First-principles data

At the LDA level, half-Heusler TaFeSb in F-43m (+1.6% biaxial strain in the (111) plane) shows an energy relative to the unstrained cell of 8.250 meV/atom and a mean in-plane stress, positive in tension of 5.032 GPa.

At the r2SCAN level, ZnGa2GeN4 in I-42m (+4.5% biaxial strain in the (001) plane, other dimensions held) shows an energy relative to the unstrained cell of 54.33 meV/atom and a mean in-plane stress, positive in tension of 15.60 GPa.